Calculated properties

- Ti2ZnAl (P4/mmm, No. 123): rMS-RPBEl formation energy from the elements -0.32 eV atom⁻¹